Calculated properties

DFT (r2SCAN) gives BaLiMg2 (space group P4/mmm, tetragonal) a DOS near E_F (about ±0.2 eV) of 0.960 states/eV per atom and an average v_F of 3.956 10⁵ m/s.
DFT (LDA) gives OsRh2Ta (space group P4/mmm, tetragonal) a DOS near E_F (about ±0.2 eV) of 0.720 states/eV per atom and an average v_F of 4.988 10⁵ m/s.